Simulation summary

Within HSE06, polar orthorhombic (Pca21) ZrO2 with Pr on 6.25% of the cation sites and compensating vacancies on 1.56% of the O sites (stress-free, one quasi-random Zr30Pr2O63 cell, single domain, axis 1 the long one and 3 along the polarization as counted from fluorite) (remark: not checked against measurements) is found to have an elastic stiffness coefficient c44 (Voigt notation) of 83 GPa, an elastic stiffness coefficient c55 (Voigt notation) of 68 GPa and an elastic stiffness coefficient c66 (Voigt notation) of 103 GPa.